Calculated properties

Q: What does TASK give for a Si vacancy with added H near the interface of nitrided SiO2 on 4H-SiC(11-20) (2.2 Å into the 4H-SiC from interface 1) (remark: one site in one model; a broken-symmetry spin state; the same calculation in HSE06 missed its lab check)?
A: The (0/-1) charge transition level above the VBM of 4H-SiC is 1.02 eV.